Computed values

Formula & System & Theory & r(Si-N), bond formed, in the product geometry [Å] \\
\hline
β-Si$_3$N$_4$(0001), surface coverage 6.0 NH$_2$ nm⁻² and 6.0 NH nm⁻² & reaction N-SiCl3* + NH3 → N-SiCl2(NH2)* + HCl (co-reactant's ligand exchange; following N-H* + SiCl4 → N-SiCl3* + HCl; the grafted Si is bonded to one NH of the surface), lateral cell area of 1.50 nm² & r2SCAN+rVV10 & 1.69 \\